AlN(0001) with θ(F) = 3/4 ML, 1 ML being one per top Al, recoil ejection of AlF from the surface, recoil group: whole AlF, direction: outward normal, Al-N bonds to surface: 3, depth of group's Al below highest atom: 1.67 Å, cell: 1.00 nm², temperature: 0 K by r2SCAN meta-GGA → mean length of its Al-N bonds to the surface (before the kick) 1.92 Å, Al-F bond length within the group (before the kick) 1.68 Å, total Bader charge of the group (before the kick) 1.55 e, Bader charge of the kicked Al (before the kick) 2.42 e, mean Bader charge of the N bonded to it (before the kick) -2.37 e